{"compound": "acid dissociation [Cu(H2O)6]²⁺ ⇌ [Cu(OH)(H2O)5]⁺ + H⁺ in water", "method": "ωB97M-V/SMD//B3LYP-D4 with no outer waters and a literature proton hydration energy", "remark": "this method missed its lab check; the method's mean absolute error on like measurements is 4.1 log units", "pK_a at 25 °C": 3.2, "Δ_rG° at 25 °C [kJ mol⁻¹]": 18.1}